First-principles data

- NaLiLaRuSi in P4/nmm: a learned potential, on a structure that the potential relaxed and DFT didn't volume by a learned potential, on a structure that it relaxed and DFT didn't 24.68 Å³ per atom, formation energy by a learned potential, on a structure that it relaxed and DFT didn't -0.395 eV per atom, energy above rivals by a learned potential, on a structure that it relaxed and DFT didn't 77 meV per atom
- O8 Te1 Zr3 in P1: G₀W₀@r²SCAN (with r²SCAN's spin-orbit coupling added) calculated least direct gap by G0W0 with spin-orbit coupling 4.65 eV, calculated excess of the least direct gap over the band gap by G0W0 with spin-orbit coupling 0.31 eV
- O6 Si2 Ti1 in C2: HSE06 calculated band gap 6.13 eV
- Al2 S5 Zn2 in P2_1, phosphorus at the sulfur position (P_S): the study of a defect (r²SCAN, against HSE06's band edges) defect's formation energy in mid-gap, under the growth that favours it 1.11 eV
- Ca7 Mn8 O48 Si17 in P1: r²SCAN+U energy above competing phases 48 meV/atom
- SrLa2TaS6Cl in P21, (10-2) surface: r2SCAN surface energy 0.39 J/m2
- Hf12 N15 P1 in R3: r²SCANh energy of formation -1.67 eV/atom
- Cs3 F3 Ge1 O2 in I4cm: HSE06 calculated band gap 5.52 eV